{"compound": "reaction HI* → H* + I* on Ir(111) precovered with 1.9 hfac per nm²", "system": "1.61 nm² cell, hfac: hexafluoroacetylacetonate", "method": "optB88-vdW//rev-vdW-DF2", "remark": "the same calculation in rev-vdW-DF2 missed its lab check on clean surfaces' barriers; any barrier to entering the layer is left out; the saddle is mainly another motion than the bond's breaking", "transition-state energy referenced to the vapour-phase reactant [eV]": -0.77}